Simulation summary

Q: What does r2SCAN meta-GGA give for the (103) surface of orthorhombic Hf2TaC2N (No. 71)?
A: The work function Φ is 2.97 eV.

Task: estimate the DFT-LDA result for the (110) surface of rock-salt ThN (Fm-3m).
Answer: work function Φ 2.51 eV
Measurements on ThN (Fm-3m) find a work function of 3.1 eV.

Task: estimate the r2SCAN meta-GGA result for the (210) surface of orthorhombic LuScAl2O6 (No. 26).
Answer: E_surf 1.88 J/m²

Task: estimate the HSE06 hybrid DFT result for orthorhombic B2O3 (No. 43).
Answer: theoretical VBM–CBM gap 8.65 eV
In experiments on B2O3 (amorphous), the optical gap is 7.2 eV.

Q: What does r2SCAN+DMFT at 600 K with a fixed double counting give for tetragonal Co2NiGa2 (No. 139) (double counting: fixed, bands: r2scan, kelvin: 600)?
A: The DMFT magnetic-ion character of the band-edge states (lesser of the two edge values, 0 if there is no gap or a broad band defines it) is 0.00 %.

Task: estimate the r2SCAN meta-GGA result for the (001) surface of tetragonal PbTi11N11 (No. 129).
Answer: E_surf 0.35 J/m²

Task: estimate the r2SCAN+U result for triclinic SrMnWO6 (No. 2) (remark: the magnetic order is undecided).
Answer: maximum on-site magnetic moment 2.72 Bohr magnetons, volume magnetization μ0M 0.28 T and energy of the lowest non-ferromagnetic order relative to the ferromagnetic state 0.0 meV per magnetic atom

Task: estimate the r2SCAN meta-GGA result for monoclinic Hg2SeS4 (No. 5) (remark: the crystal is unstable).
Answer: energy liberated on incorporation of O2 3.64 eV per molecule

Q: What does r2SCAN meta-GGA give for hexagonal PaFe2 (No. 194)?
A: The rigidity modulus is 39 GPa and the Young's modulus E is 106 GPa.

Q: What does r2SCAN meta-GGA give for monoclinic Ni2TaSi (No. 4)?
A: The ρ_calc is 11.03 g/cc, the decomposition energy ΔEd (compound minus competing phases) is 45 meV/atom, the cohesion energy is 6.07 eV per atom and the D(EF) is 0.57 per eV per atom.

Task: estimate the r2SCAN+rVV10 result for triclinic NbSeO4 (No. 2).
Answer: maximum on-site magnetic moment 0.33 Bohr magnetons, volume magnetization μ0M 0.00 T and energy of the lowest non-ferromagnetic order relative to the ferromagnetic state -46 meV per magnetic atom

Q: What does r2SCAN+U give for cubic CaMnFe4O8 (No. 216)?
A: The magnetic moment is 1.07 Bohr magnetons per atom.

Q: What does G0W0@HSE06 give for rhombohedral NiTeO3 (No. 148) (start: HSE06)?
A: The Eg (G0W0/HSE06) is 4.98 eV, the smallest same-spin direct gap from G0W0 on top of HSE06 is 5.00 eV, the CBM exchange splitting (G0W0, HSE06 starting point) is 0.00 eV and the valence band edge spin splitting (HSE06+G0W0) is 0.00 eV.

Task: estimate the r2SCAN meta-GGA result for tetragonal Ta4Si3 (No. 127).
Answer: magnetic moment 0.00 Bohr magnetons per atom

Task: estimate the r2SCAN meta-GGA result for Co15P49 (R-3).
Answer: magnetic moment 0.00 Bohr magnetons per atom

Q: What does derived from the RPA on formation and cohesion (on r2SCAN's orbitals) give for CaTi4O9 (P4/n)?
A: The E_form(RPA) normalised by the number of O atoms is -4.93 eV.